Simulation summary

crystal  space group  case  theory  remark  result  lab value
Ta-Pt-Zn compound TaPtZn2  #99  -  vdW-DF3-opt1  doubtful: it includes the strain energy of another functional's geometry  formation enthalpy -0.33 eV/atom  -
Ti-Pd compound TiPd8  #139  -  r2SCAN+rVV10  -  D(E) averaged from about 0.4 eV below to about 0.4 eV above EF 0.873 states/eV per atom  -
Hf2Se (hafnium selenide)  #194  (10-10)-oriented surface, 11.8 Å slab  DFT (r2SCAN)  -  specific surface energy 2.24 J/m^2  -
Au2Ag7InSn2  P3m1  neutral In vacancy, 48-atom cell  HSEsol  -  D(E) averaged from about 0.4 eV below to about 0.4 eV above EF 0.264 states/eV per atom  -
Ga4BNP4  Cm  (010) surface, 5.4 Å film  WC  -  ionization potential 5.33 eV  -
CdZn5Se3Te3  #8  Li substituting for Zn (LiZn) (site 3 of 5), sublattice concentration 1/15  DFT (r2SCAN)  -  ΔE_sub -0.18 eV  -
Cs2TaBr2I4  #12  Ba substituting for Cs (BaCs), sublattice concentration 1/8  DFT (PBEsol)  -  ΔE_sub -0.71 eV  -
Ag  Fm-3m  (311) surface, 15.9 Å film  SCC-DFTB (tight binding)  -  specific surface energy 1.25 J/m^2  Ag (Fm-3m): mean surface energy = 1.13 J/m² (solid-vapor interface)